The band of the O-H stretch of OH bonded to Hf (the lower in wavenumber of 2 such; one mode per cell) at the reacting site after the step Hf-O-H* + SiMe3(NMe2) → Hf-O-SiMe3* + HNMe2 (earlier: HfCl4 binds at O-H and loses Cl as HCl, then H2O replaces the grafted group's Cl with OH, releasing HCl (three times)) on α-cristobalite SiO2(101) with 4.9 single silanols per nm² (1.6 nm² cell) was studied in PBEsol (remark: such values missed their lab check in r2SCAN+rVV10; another conformer than in r2SCAN+rVV10; the product may have lower forms), where its harmonic wavenumber equals 3712 cm-1.
The band of the antisymmetric Hf-N stretch of N bonded to two C and Hf (mixed with the rock of CH3 bonded to N; symmetric N-C stretch of CH3 bonded to N; 2 modes per cell) at the reacting site after the step O-H* + Hf(NMe2)4 → O-Hf(NMe2)3* + HNMe2 on β-Si3N4(0001) with OH and NH coverages of 6.0 and 6.0 nm⁻² (1.5 nm² supercell) was studied in r2SCAN+rVV10 (remark: such values missed their lab check in r2SCAN+rVV10; the product may have lower forms), where its harmonic wavenumber (intensity-weighted mean) equals 542 cm-1 and its harmonic wavenumber with D in place of H equals 482 cm-1.
The band of the torsion of CH3 bonded to C (2 modes per cell) at the reacting site before the step O-H* + O-SiH2(NHtBu)* → (O)2SiH2* + tBuNH2 (earlier: SiH2(NHtBu)2 binds at O-H and loses NHtBu as tBuNH2) on InGaZnO4 (amorphous, surface OH: 6.9 nm⁻²) (1.2 nm² supercell) was studied in rev-vdW-DF2 (remark: such values missed their lab check in r2SCAN+rVV10; one small patch, and a learned potential made the glass), where its harmonic wavenumber (intensity-weighted mean) equals 285 cm-1.
The band of the C-C stretch of CH bonded to two C and Ru (the lower in wavenumber of 2 such; 2 modes per cell) at the reacting site after the step RuCp2 → C10H9Ru* + H* (RuCp2 dissociates at a C-H bond of a ring) on Ir(111) with 0.25 ML of O in fcc hollows, (2×2) (1.0 nm² supercell) was studied in r2SCAN+rVV10 (remark: such values missed their lab check in r2SCAN+rVV10; the product may have lower forms), where its harmonic wavenumber (intensity-weighted mean) equals 1133 cm-1 and its harmonic wavenumber with D in place of H equals 1081 cm-1.
Mn substituting for Ga adjacent to a Be interstitial in hexagonal gallium nitride (charge +1, Cs symmetry, local vibrational mode: the highest of 7) was studied in RPBE at r2SCAN's lattice, where its harmonic wavenumber equals 875 cm-1.
The band of the O-H stretch of OH bonded to three Ti (3 modes per cell) at the reacting site before the step O-H* + MoO2Cl2 → O-MoO2Cl* + HCl on TiN(111) with a full layer of O on the sites of the next N layer and H on one O in three (0.9 nm² supercell) was studied in r2SCAN+rVV10 (remark: such values missed their lab check in r2SCAN+rVV10; an idealized termination), where its harmonic wavenumber (intensity-weighted mean) equals 3779 cm-1, its anharmonic wavenumber (Morse estimate) equals 3586 cm-1 and its harmonic wavenumber with D in place of H equals 2751 cm-1.
Al substituting for Y adjacent to N substituting for O in C-type yttrium oxide (charge +4, C1 symmetry, local vibrational mode: the highest of 6) was studied in PBEsol at r2SCAN's lattice (remark: its lab check passed, but had no case like this), where its harmonic wavenumber equals 1169 cm-1.
Within rev-vdW-DF2, the band of the Ge-H stretch of GeH bonded to three Si (one mode per cell) at the reacting site before the step Br* + H* → HBr(g) (at neighbouring atoms of two dimers in one row (Ge-Br and Ge-H)) on H/Si(001)-(2×1) (fully covered apart from the reacting sites) (2.4 nm² supercell) is found to have a harmonic wavenumber of 2000 cm-1.
Within HSE06 at r2SCAN's lattice, N substituting for O adjacent to a vacant Zn site in B4 zinc oxide (charge -2, Cs symmetry, local vibrational mode: the highest of 3) (remark: its lab check passed, but had no case like this) is found to have a harmonic wavenumber of 664 cm-1.
Within PBEsol, the band of the Hf-O stretch of O bonded to Hf and two Zr (mixed with the skeletal bend at Zr bonded to seven O; one mode per cell) at the reacting site after the step HfCl4 → HfCl3* + Cl* on m-ZrO2(-111) surface without adsorbates (1.3 nm² supercell) (remark: such values missed their lab check in r2SCAN+rVV10; the product may have lower forms) is found to have a harmonic wavenumber of 662 cm-1.
The band of the C-C stretch of CH bonded to two C (mixed with the bend of CH bonded to two C; the 2nd highest in wavenumber of 3 such; one mode per cell) at the reacting site after the step O-H* + SiPh(OMe)3 → O-SiPh(OMe)2* + MeOH on hydroxylated α-Al2O3(0001), with 15.3 bridging OH per nm² (1.4 nm² cell) was studied in PBEsol (remark: such values missed their lab check in r2SCAN+rVV10; the product may have lower forms), where its harmonic wavenumber equals 1287 cm-1.
Within RPBE at r2SCAN's lattice, Zr substituting for Al adjacent to a H interstitial in w-aluminum nitride (charge -1, Cs symmetry, local vibrational mode: the highest of 3, mainly a stretch of Zr-H) is found to have a harmonic wavenumber of 1828 cm-1.